Calculated properties

Q: What does AM05 give for monoclinic MgCd4HgSeS5 (Cm, monoclinic)?
A: The average volume per atom is 25.5 Å³ per atom.

Q: What does PBEsol give for a (010) film of Ta2O5 (about 13 Å thick)?
A: The CBM depth below vacuum is 4.75 eV.